According to HSE06, the Ag₅Se₂S (100) surface [Imm2] (slab thickness = 10.9 Å) (remark: doubtful: it includes the strain energy of another functional's geometry) has an E_surf of 0.2 J m⁻².

According to PBEsol, the (001) surface of KAuI4 [P21/c] (13.5 Å film) has an E_surf of 0.1 J m⁻².

At the HSE06 level, the CuZnBi (110) surface [F4̄3m] (slab thickness = 6.6 Å) (remark: doubtful: it includes the strain energy of another functional's geometry) shows an E_surf of 0.5 J m⁻².

According to MACE-MPA-0 (machine-learned potential), the CsAu₂P (010) surface [Cmcm] (slab thickness = 14.4 Å) has an E_surf of 0.2 J m⁻².

At the PBEsol level, the KCN (010) surface [Cc] (slab thickness = 10.9 Å) shows an E_surf of 0.2 J m⁻².

According to MACE-MPA-0 (machine-learned potential), the (110) surface of ZnGeN2 [I-42d] (4.8 Å film) has an E_surf of 1.7 J m⁻².

At the r2SCAN level, the Fe₃Ni₄Ga (100) surface [I4/mmm] (slab thickness = 8.8 Å) (remark: doubtful: it includes the strain energy of another functional's geometry) shows an E_surf of 2.2 J m⁻².

According to r2SCAN+rVV10+SOC, the (110) surface of Pd4AuZn5 [P4/mmm] (8.1 Å film) (remark: doubtful: it includes the strain energy of another functional's geometry) has an E_surf of 1.7 J m⁻².

At the SevenNet-0 (machine-learned potential) level, the (010) surface of Hf3PTe3 [P21/m] (5.7 Å film) shows an E_surf of 0.8 J m⁻².

According to PET-OMat-S (machine-learned potential), the NbRu₂NiAl₂ (010) surface [Amm2] (slab thickness = 6.3 Å) has an E_surf of 2.0 J m⁻².

According to PBEsol, the Ta₂VC₂ (112̄0) surface [R3̄m] (slab thickness = 9.2 Å) has an E_surf of 3.7 J m⁻².

According to r2SCAN, the Sc₂S₃ (101̄0) surface [R3̄c] (slab thickness = 7.4 Å) has an E_surf of 0.6 J m⁻².